First-principles data

[HSE06 with spin–orbit coupling] InₓAl₁₋ₓN (x = 0.1875)/GaN heterostructure, strained to GaN (0001): electron barrier from the first layer into the second = -0.311 eV, computed first layer's gap = 3.668 eV, computed second layer's gap = 3.223 eV
[HSE06 with spin–orbit coupling] AlP/GaP₁₋ₓSbₓ (x = 0.4375) heterostructure, strained to AlAs₀.₇₅P₀.₂₅ (001): electron barrier from the first layer into the second = 0.637 eV, hole barrier from the first layer into the second = -1.332 eV, computed first layer's gap = 1.954 eV, computed second layer's gap = 1.259 eV
[HSE06 with spin–orbit coupling] Hg₀.₁₈₇₅Cd₀.₈₁₂₅S₀.₀₆₂₅Te₀.₉₃₇₅/Hg₀.₆₂₅Zn₀.₃₁₂₅Cd₀.₀₆₂₅Te heterostructure, strained to Hg₀.₁₈₇₅Mg₀.₈₁₂₅Te (001): electron barrier from the first layer into the second = -0.281 eV, hole barrier from the first layer into the second = -0.279 eV, computed first layer's gap = 0.875 eV, computed second layer's gap = 0.315 eV
[HSE06 with spin–orbit coupling] Hg₀.₂₅Mg₀.₇₅S₀.₀₆₂₅Se₀.₉₃₇₅/Hg₀.₀₆₂₅Cd₀.₅₆₂₅Mg₀.₃₇₅Se heterostructure, strained to Hg₀.₆₂₅Zn₀.₃₇₅Se (001): electron barrier from the first layer into the second = -0.126 eV, hole barrier from the first layer into the second = -0.175 eV, computed first layer's gap = 2.206 eV, computed second layer's gap = 1.905 eV
[HSE06 with spin–orbit coupling] InₓAl₁₋ₓP (x = 0.125)/AlAs₁₋ₓPₓ (x = 0.8125) heterostructure, strained to GaP (001): electron barrier from the first layer into the second = -0.054 eV, hole barrier from the first layer into the second = -0.011 eV, computed first layer's gap = 2.093 eV, computed second layer's gap = 2.029 eV
[HSE06 with spin–orbit coupling] ZnSe/ZnₓMg₁₋ₓS (x = 0.0625) heterostructure, strained to Cd₀.₃₇₅Mg₀.₆₂₅S (001): electron barrier from the first layer into the second = 0.533 eV, hole barrier from the first layer into the second = 1.543 eV, computed first layer's gap = 2.225 eV, computed second layer's gap = 4.301 eV
[HSE06 with spin–orbit coupling] In₀.₈₁₂₅Al₀.₁₈₇₅As₀.₀₆₂₅P₀.₉₃₇₅/InP heterostructure, strained to InP (001): electron barrier from the first layer into the second = -0.221 eV, hole barrier from the first layer into the second = -0.024 eV, computed first layer's gap = 1.630 eV, computed second layer's gap = 1.384 eV
[HSE06 with spin–orbit coupling] In₀.₁₈₇₅Al₀.₀₆₂₅Ga₀.₇₅Sb/AlSb heterostructure, strained to GaSb (001): electron barrier from the first layer into the second = 0.462 eV, hole barrier from the first layer into the second = 0.480 eV, computed first layer's gap = 0.514 eV, computed second layer's gap = 1.456 eV
[HSE06 with spin–orbit coupling] GaAs₁₋ₓPₓ (x = 0.25)/AlAs heterostructure, strained to GaAs (001): electron barrier from the first layer into the second = -0.050 eV, hole barrier from the first layer into the second = 0.515 eV, computed first layer's gap = 1.506 eV, computed second layer's gap = 1.971 eV
[HSE06 with spin–orbit coupling] GaAs/ZnₓCd₁₋ₓS (x = 0.25) heterostructure, strained to GaAs (110) (remark: this method failed a lab check: barrier for electrons): electron barrier from the first layer into the second = -0.422 eV
[HSE06 with spin–orbit coupling] Ge/Al₀.₅Ga₀.₅As₀.₅₆₂₅P₀.₄₃₇₅ heterostructure, strained to Ge (110) (remark: this method failed a lab check: barrier for electrons): electron barrier from the first layer into the second = 0.184 eV
[a dielectric-dependent hybrid with spin–orbit coupling] SrZrₓSn₁₋ₓO₃ (x = 0.25)/BaₓPb₁₋ₓZrO₃ (x = 0.5) heterostructure, strained to Ba₀.₅Pb₀.₅ZrO₃ (001) (remark: this method failed a lab check: barrier for electrons): electron barrier from the first layer into the second = 0.439 eV